First-principles data

strontium metaphosphate (SrP2O6) in P21, no. 4 | r2SCAN shifted to the HSE06 gap | static index of refraction (electronic only) 1.57 | electronic contribution to the dielectric constant 2.47 | index of refraction at 589 nm 1.58 | long-wavelength birefringence 0.010 | birefringence value (Δn) at λ = 589 nm 0.010 | constringence 82 [measured: SrP2O6 (amorphous): refractive index = 1.5591 (at 546.06 nm, melt-quenched glass)]
o-MgB12C2 | r2SCAN shifted to the HSE06 gap | static index of refraction (electronic only) 2.71 | electronic contribution to the dielectric constant 7.36 | index of refraction at 589 nm 2.82 | long-wavelength birefringence 0.069 | birefringence value (Δn) at λ = 589 nm 0.085 | constringence 22
platinum(IV) selenide (PtSe2) in R-3m, no. 166 | r2SCAN+rVV10 shifted to the HSE06 gap | static index of refraction (electronic only) 3.80 | electronic contribution to the dielectric constant 14.4 | index of refraction at 589 nm 5.16 | long-wavelength birefringence 0.522 | birefringence value (Δn) at λ = 589 nm 1.982 | photon energy hν at the 1 per micron onset of direct absorption 1.37 eV
scandium indium sulfide Sc4InS2 in Cmcm, no. 63 | r²SCAN (remark: metallic, and in good metals electrons carry most of the heat) | electronic thermal conductivity from the Wiedemann–Franz law at 300 K 12 W/(m K) | B/G 1.82 | longitudinal elastic wave velocity (v_l) 6.01 km s⁻¹ | transverse wave speed c_T 3.38 km s⁻¹ | average sound speed v_avg 3.77 km s⁻¹ | Debye temperature 409 K | minimum lattice thermal conductivity 0.95 W/(m K)
lithium iron tin oxide Li2FeSnO4 in C2/c, no. 15 | r2SCAN+U shifted to the HSE06 gap | refractive index at 589 nm at 21° to the c axis 1.95 | index of refraction at 589 nm along a principal axis tilted 64° from a 1.98 | refractive index for 589 nm light polarised parallel to the b-axis 1.99
sodium chromium protactinium oxide NaCr2PaO8 in I-4m2, no. 119 | HSE06 | theoretical electronic band gap 2.42 eV
Sc-Ti-In compound ScTiIn in Cmcm, no. 63 | r²SCAN | E_f -0.34 eV atom⁻¹
Sc-Ir-Al compound Sc2IrAl in P4/mmm, no. 123 | r²SCAN | Sc 3d partial density of states at the Fermi level per eV per Sc atom 0.42 | Ir 5d partial density of states at the Fermi level per eV per Ir atom 0.78 | Al 3p partial density of states at the Fermi level per eV per Al atom 0.15
Ba-Ag-Au-Zn compound BaAgAuZn in R3m, no. 160 | r²SCAN | Ba 5d partial density of states at the Fermi level per eV per Ba atom 0.67 | Ag 4d partial density of states at the Fermi level per eV per Ag atom 0.033 | Au 5d partial density of states at the Fermi level per eV per Au atom 0.055 | Zn 3d partial density of states at the Fermi level per eV per Zn atom 0.006
CsTl2PuBr6 in P21/c | r2SCAN+U | E_f -1.61 eV atom⁻¹
Co-Al compound Co5Al in Cmmm, no. 65 | r²SCAN (remark: metallic, and in good metals electrons carry most of the heat) | electronic contribution to the thermal conductivity (WF law, PBEsol, 300 K) 73 W/(m K) | B/G 1.80 | longitudinal elastic wave velocity (v_l) 6.44 km s⁻¹ | transverse wave speed c_T 3.64 km s⁻¹ | average sound speed v_avg 4.05 km s⁻¹ | Debye temperature 537 K | minimum lattice thermal conductivity 1.5 W/(m K)
Nb6Mo5Rh in Immm | r²SCAN | R at λ = 450 nm 56 % | R at λ = 550 nm 62 % | R at λ = 633 nm 67 % | R at λ = 650 nm 68 %
Ac4SbBr5 in C2/m, no. 12 | r2SCAN+rVV10 | average Bader volume of Ac 30.4 Å³ | average Bader volume of Sb 44.4 Å³ | average Bader volume of Br 40.5 Å³
ruthenium zinc germanide Ru2ZnGe in Fm-3m, no. 225 | r²SCAN | interband ε_2 at 0.5 eV 47 | interband ε_2 at 0.75 eV 21 | interband ε_2 at 1 eV 8.5 | interband ε_2 at 1.25 eV 3.7 | interband ε_2 at 1.5 eV 2.8 | interband ε_2 at 2 eV 5.3
potassium indium rhodium oxide K3In2RhO6 in C2/m, no. 12 | r²SCAN | electron DOS mass m_de 0.43 m_e | effective conduction band density of states (300 K) 7e+18 cm⁻³ | energy separation between the two lowest conduction bands 0.51 eV | effective mass (holes) 6.8 m_e | density of states effective mass of holes 9.7 m_e | valence band effective density of states N_v at 300 K 7.6e+20 cm⁻³
Ca-Zn-Pb compound CaZnPb in P63mc, no. 186 | r²SCAN | interband ε_2 at 0.5 eV 1.6 | interband ε_2 at 0.75 eV 7.9 | interband ε_2 at 1 eV 14 | interband ε_2 at 1.25 eV 19 | interband ε_2 at 1.5 eV 23 | interband ε_2 at 2 eV 48
lithium magnesium silicide Li2MgSi in P-43m, no. 215 | r²SCAN | average Bader volume of Li 3.8 Å³ | average Bader volume of Mg 7.1 Å³ | average Bader volume of Si 49.3 Å³
Na4Mg(SCN)6 in P-31c, no. 163 | r²SCAN | mean Bader effective charge Q_B of Na 0.89 e | mean Bader effective charge Q_B of Mg 1.78 e | mean Bader effective charge Q_B of C 0.54 e | mean Bader effective charge Q_B of N -1.50 e | mean Bader effective charge Q_B of S 0.07 e
MgAg2Ga2 in C2/m | r²SCAN | ε_1 at 633 nm -19 | imaginary part of the dielectric function at 633 nm 21
C16H28MnN10O10 in P-1, no. 2 | r2SCAN+rVV10 | average electron effective mass 18.00 m_e
platinum gold germanide Pt2AuGe4 in R-3m, no. 166 | r²SCAN | R at λ = 450 nm 60 % | R at λ = 550 nm 57 % | R at λ = 633 nm 64 % | R at λ = 650 nm 65 %
Ba-Zn compound Ba4Zn in Pm-3m, no. 221 | r²SCAN | perceptual lightness L* 80 | CIELAB red-green coordinate a* -8 | b* (CIELAB color) 6 | metric chroma C*_ab 10
strontium metasilicate (SrSiO3) in R-3c, no. 167 | r²SCAN | mean Bader effective charge Q_B of Sr 1.67 e | mean Bader effective charge Q_B of Si 3.31 e | mean Bader effective charge Q_B of O -1.66 e
CoGa2F9 in C2/m | r2SCAN+U shifted to the HSE06 gap | photon energy hν at the 1 per micron onset of direct absorption 4.70 eV | theoretical absorption edge offset above E_g 0.57 eV | photon energy hν at the 10 per micron onset of direct absorption 4.93 eV | direct optical absorption coefficient α at λ = 589 nm 0.00 per μm | maximum theoretical PV efficiency for a 0.5-micrometer-thick absorber (direct absorption only) 0.0 %
Ti-Ta-Mo compound TiTaMo in Cmcm, no. 63 | r²SCAN | mean atomic volume 16.7 Å³/atom
Ba-In-Bi compound Ba3InBi3 in Cmce, no. 64 | r2SCAN+rVV10 | B_0 30 GPa
Pd-Ag-Zn compound PdAgZn4 in C2/m, no. 12 | r²SCAN | reflectance dip wavelength 400 nm | dip reflectivity R_dip 49 %
Mg-Ag-Ga compound MgAg2Ga6 in P6/mmm, no. 191 | r²SCAN | theoretical electronic band gap 0.00 eV
lithium barium phosphide LiBaP in P63/mmc, no. 194 | r2SCAN+rVV10 | n(Ba 5p) per atom summed over filled states 6.0 | VBM-referenced center of mass of the occupied Ba 5p partial DOS -12.90 eV | n(P 3p) per atom summed over filled states 4.9 | VBM-referenced center of mass of the occupied P 3p partial DOS -1.06 eV
Sc-Mn-Pd compound Sc2MnPd in P4/mmm, no. 123 | r²SCAN | n(Sc 3d) per atom summed over filled states 1.9 | E_F-referenced center of mass of the occupied Sc 3d partial DOS -1.90 eV | n(Mn 3d) per atom summed over filled states 5.5 | E_F-referenced center of mass of the occupied Mn 3d partial DOS -3.09 eV | n(Pd 4d) per atom summed over filled states 9.3 | E_F-referenced center of mass of the occupied Pd 4d partial DOS -3.66 eV
V-Zn-Al compound VZnAl2 in I-4m2, no. 119 | r²SCAN | N(E_F) 0.33 per eV per atom
Pr-Cr-Co compound Pr2Cr3Co14 in R-3m, no. 166 | r²SCAN | total moment (4f moments not included) 23.41 μB per formula unit | magnetization μ₀M without 4f moments 1.06 T | percent spin polarization at the Fermi level excluding 4f moments -43